- CdTe2Zn (I-42d, tetragonal), carriers: holes: a model fitted to full electron-phonon transport (PBEsol, on bands fitted to HSE06's, with spin-orbit coupling) p-type PF_max (averaged over directions, model fitted to full electron-phonon matrix elements) 16 μW/(cm K²)